When tetrakis(dimethylamido)hafnium adsorbed on a full inhibitor layer of butylphosphonic acid (bound by BuPO3H2 + OH* → PC4H10O3* + H2O; 0.7 per nm²) on SiOCH, modeled as methylated amorphous SiO₂ with 2.8 Si-CH₃ and 1.4 OH per nm² (A = 1.45 nm² per cell) is calculated with rev-vdW-DF2//r²SCAN+rVV10 (remark: not checked against measurements; one patch of a glass that a learned potential made; the slab may have a lower form), the molecular adsorption energy, E(surface + molecule) − E(surface) − E(molecule) is -0.69 eV.

When tetraisopropoxohafnium adsorbed on a full inhibitor layer of acetylacetone (enol) (bound by Hacac + NH2* → C5H7O2* + NH3; 3.4 per nm²), less one molecule per cell, on amorphous Si3N4 with 4.3 NH2 and 4.3 NH per nm² (1.16 nm² cell) is calculated with r²SCAN+rVV10 (remark: not checked against measurements; crowded by its periodic images; one patch of a glass that a learned potential made; the slab has a lower form), the molecular adsorption energy, E(surface + molecule) − E(surface) − E(molecule) is -1.33 eV.